Calculated properties

optB88-vdW predicts that GaAg₃ in Pm3̄m has a N(E) within ~0.2 eV of EF of 0.337 states/eV per atom and a Fermi velocity averaged over the Fermi surface of 10.59 10⁵ m/s.
DFT-LDA gives Z-phase TaCrN in P4/nmm a N(E) within ~0.2 eV of EF of 0.354 states/eV per atom.
rVV10 predicts that Sn₂ZrSe₄Te₂ in P3m1 (under biaxial strain of +1.5% in the (0001) plane) has a N(E) within ~0.2 eV of EF of 0.232 states/eV per atom, a ΔE vs. the undeformed cell of 3.245 meV/atom and a mean in-plane stress (negative in compression) of 1.195 GPa.
DFT (PBEsol) predicts that MgNi₂IrB in P4/mmm (in the IrNi₂InB lattice) has a N(E) within ~0.2 eV of EF of 0.241 states/eV per atom and a largest on-site spin moment of 0.000 Bohr magnetons.
r2SCAN+SOC predicts that Mo₄WTa in Cmmm has a N(E) within ~0.2 eV of EF of 0.449 states/eV per atom.
HSE06 hybrid DFT predicts that Ir₄NbMg₃ in P4/mmm has a N(E) within ~0.2 eV of EF of 0.191 states/eV per atom.
DFT (PBEsol) gives SnInAu₂ in I4̄m2 (in the Au₂PdSn lattice) a N(E) within ~0.2 eV of EF of 0.338 states/eV per atom, a Fermi velocity averaged over the Fermi surface of 10.72 10⁵ m/s, a direction-averaged Drude plasma frequency of 8.195 eV, a Drude plasma frequency for light polarized in the basal plane of 8.365 eV, a free-carrier plasma energy in the c direction of 7.842 eV and a ρ0λ averaged over transport directions of 8.546 10⁻¹⁶ Ω m².
DFT-LDA predicts that AlTi₂TaB in P4/mmm has a N(E) within ~0.2 eV of EF of 0.581 states/eV per atom, a modulus of rigidity (Hill average) of 93.80 GPa, a Young's modulus E in the Hill approximation of 235.9 GPa, an elastic stiffness c11 of 332.9 GPa, an elastic stiffness c12 of 54.70 GPa and an elastic stiffness c13 of 76.22 GPa.
rVV10 predicts that Cd₅Pt in P6̄m2 has a N(E) within ~0.2 eV of EF of 0.368 states/eV per atom.
rMS-RPBEl gives BiScS₂ in C2/c (uniaxially strained by -1.6% along [010]) a N(E) within ~0.2 eV of EF of 0.120 states/eV per atom.
HSE06 hybrid DFT predicts that AuSi in Immm (on the lattice of CuSi) has a N(E) within ~0.2 eV of EF of 0.158 states/eV per atom and a Fermi velocity averaged over the Fermi surface of 9.284 10⁵ m/s.
AM05 gives ZrRuAuZn in I-4m2 a N(E) within ~0.2 eV of EF of 0.412 states/eV per atom and a Fermi velocity averaged over the Fermi surface of 5.432 10⁵ m/s.
DFT (PBEsol) predicts that CuZr₂Hf in P4/mmm (under biaxial strain of +0.8% in the (001) plane) has a N(E) within ~0.2 eV of EF of 0.850 states/eV per atom, a Fermi velocity averaged over the Fermi surface of 2.947 10⁵ m/s, a ΔE vs. the undeformed cell of 1.126 meV/atom and a mean in-plane stress (negative in compression) of 1.051 GPa.
HSE06 hybrid DFT predicts that Fe₅ZrO₃ in P31m has a N(E) within ~0.2 eV of EF of 0.089 states/eV per atom, a DOS spin polarization near EF of 52.84 % and a largest on-site spin moment of 3.358 Bohr magnetons.
M06-SX predicts that AgPdPtSi in P4mm has a N(E) within ~0.2 eV of EF of 0.175 states/eV per atom and a Fermi velocity averaged over the Fermi surface of 11.58 10⁵ m/s.
WC predicts that D022 Pd₃Nb in I4/mmm (under biaxial strain of -1% in the (110) plane) has a N(E) within ~0.2 eV of EF of 0.476 states/eV per atom and a Fermi velocity averaged over the Fermi surface of 4.518 10⁵ m/s.
r2SCAN meta-GGA gives HgLiRbF₆ in P312 (in the KLiHgF₆ lattice) a N(E) within ~0.2 eV of EF of 1.056 states/eV per atom.
v2-sregTM predicts that AlGaSc in Pmma has a N(E) within ~0.2 eV of EF of 0.385 states/eV per atom.
HISS predicts that AgCu in Pm-3m has a N(E) within ~0.2 eV of EF of 0.243 states/eV per atom and a Fermi velocity averaged over the Fermi surface of 15.17 10⁵ m/s.
HSE06 hybrid DFT gives TiZr₂C₃ in I4/mmm a N(E) within ~0.2 eV of EF of 0.078 states/eV per atom.
optB88-vdW gives Cu₃Hf in Pm3̄m (in the VCu₃ lattice) a N(E) within ~0.2 eV of EF of 1.058 states/eV per atom and a Fermi velocity averaged over the Fermi surface of 3.107 10⁵ m/s.
WC gives ZnRh₂Mg in Fm3̄m a N(E) within ~0.2 eV of EF of 0.792 states/eV per atom and a Fermi velocity averaged over the Fermi surface of 4.728 10⁵ m/s.
DFT (PBEsol) gives RuGe₂ in C2/m (uniaxially strained by -0.5% along [100]) a N(E) within ~0.2 eV of EF of 0.237 states/eV per atom, a ΔE vs. the undeformed cell of 0.394 meV/atom and a uniaxial tensile stress (negative in compression) of -1.521 GPa.
BEEF-vdW predicts that Hf₃SSeTe₄ in P3m1 has a N(E) within ~0.2 eV of EF of 0.198 states/eV per atom.